GGA-PBEsol predicts that Pb2SbVO6 in Pmm2 (-0.5% uniaxial strain along [010]) has a net magnetic moment μ of 0.12 μB per atom. LDA (VWN) predicts that Ru4Co in P-3m1 (on the lattice of Ru4Ir) has a net magnetic moment μ of 0.30 μB per atom. RPBE gives SrCaTiMnO6 in Pmmm (+1.5% biaxial strain in the (001) plane) a net magnetic moment μ of 0.30 μB per atom. DFT-LDA gives Co2Pd in Cmcm (spins ferromagnetic) a net magnetic moment μ of 1.23 μB per atom. vdW-DF-C09 gives tetranickel nitride in Pm-3m a net magnetic moment μ of 0.26 μB per atom. DFT-LDA predicts that κ-Fe3AlC in Pm-3m has a net magnetic moment μ of 0.61 μB per atom. GGA-PBEsol predicts that CrTiCN in Cm (-0.75% biaxial strain in the (001) plane) has a net magnetic moment μ of 0.00 μB per atom. LDA (VWN) gives Mn2PdZn in P4/mmm (on the lattice of Mn2AuZn) a net magnetic moment μ of 1.96 μB per atom.